Calculated properties

crystal & space group & system & method & remark & result \\
\hline
RhCoZnAl & F-43m & (110) surface, 6.2 Å film & GGA-PBEsol & - & calculated electronic band gap 0.00 eV \\
ThSi2-type YSi2 & I41/amd, No. 141 & (1 1 0) slab, 8.3 Å slab & HISS & - & density of states N(E) averaged over approximately EF ± 0.2 eV 0.354 states/eV per atom \\
KVCl6 & F-43m & neutral Cl vacancy, 32-atom cell & HSE & doubtful & calculated maximum gap around the Fermi energy 1.221 eV \\
tetragonal MgC2 & P42/mnm, No. 136 & (1 1 0) slab, 11.1 Å slab & MGGAC & - & calculated direct band gap 3.210 eV \\
hexagonal ZrAuGa & P63mc, No. 186 & (11-20) slab, 4.4 Å slab & HSE & doubtful & density of states N(E) averaged over approximately EF ± 0.2 eV 0.608 states/eV per atom \\
CaSiO3-walstromite & - & point defect Ta(Ca) (site 2 of 3), substitution level 1/6 & r²SCAN & doubtful: two programs disagree under PBEsol & highest spin magnetic moment among all atomic sites 1.808 μB \\
Ni3Cu2Ga & Cmmm & (100) surface, 3.7 Å film & GGA-PBEsol & - & density of states N(E) averaged over approximately EF ± 0.2 eV 0.890 states/eV per atom \\
monoclinic FrAlPo2 & C2/c, No. 15 & (0 0 1) slab, 12.3 Å slab & HSE & - & surface energy per unit area 0.25 J m-2 \\
monoclinic Li3TaO4 & C2/m, No. 12 & (0 1 0) slab, 7.6 Å slab & LDA & - & ionisation energy 7.10 eV \\
monoclinic Ca2CrPO7 & Cm, No. 8 & neutral point defect Vac(O) (site 1 of 5), 33-atom simulation cell & HISS & - & calculated energy gap between occupied and unoccupied states 1.145 eV; net spin magnetisation per cell 5 μB; highest spin magnetic moment among all atomic sites 2.167 μB \\
tetragonal Pr2O2Te & I4/mmm, No. 139 & (1 0 1) slab, 7.6 Å slab & GGA-PBEsol & - & magnetic moment per atom 0.80 μB/atom \\
SrCaCu2P2 & P-3m1 & neutral Cu vacancy, 24-atom cell & AM05 & - & density of states N(E) averaged over approximately EF ± 0.4 eV 0.175 states/eV per atom \\
ErCuSi & P63/mmc & neutral Si-on-Cu antisite, 24-atom cell, from the pure elements & GGA-PBEsol & - & formation enthalpy -0.31 eV \\
Sc4RhZnGa2 & R-3m & neutral Zn vacancy, 32-atom cell & r²SCAN & - & average outward breathing displacement of the defect's nearest neighbours -0.035 Å; displacement d_max of the most displaced host atom 0.052 Å \\
FeSb4 & C2221 & neutral N interstitial, 30-atom cell, Fe-rich & MACE-MPA-0 (machine-learned potential) & - & formation enthalpy 2.01 eV \\
orthorhombic AgCu5 & Cmmm, No. 65 & - & SevenNet-l3i5 (machine-learned potential) & - & enthalpy of formation 0.06 eV per atom \\